Simulation summary

baddeleyite-type HfO2, Ta-Ca pair (Ta_Hf–Ca_Hf), charge -2, spin 1/2, about C1 symmetry, nucleus: Ca with 7 O at 2.21 to 2.42 Å, part of the defect, 3.28 Å from the atom with the most spin | r2SCAN on HSE06 geometries (remark: the isotropic part lacks core polarization) | isotropic hyperfine coupling constant a_iso of ⁴³Ca: -0.13 MHz | anisotropic ⁴³Ca hyperfine constant b (A∥ = a + 2b): -0.12 MHz